Calculated properties

IrI3 [R-3] / r²SCAN+rVV10 shifted to the HSE06 gap / computed absorption onset relative to the band gap: 0.13 eV / direct optical absorption onset E_onset at 10 μm⁻¹: 2.67 eV / 589 nm absorption coefficient due to k-conserving transitions: 0.00 per μm / maximum theoretical PV efficiency for a 0.5-micrometer-thick absorber (direct absorption only): 12.7 %